Computed values

Task: estimate the PBEsol on r2SCAN geometries result for In migration by the vacancy mechanism in Ti2N (space group P42/mnm) (on Ti's site, paired with a vacancy of Ti) (remark: the same calculation in r2SCAN missed its lab check).
Answer: activation energy of diffusion at a fixed vacancy concentration 1.35 eV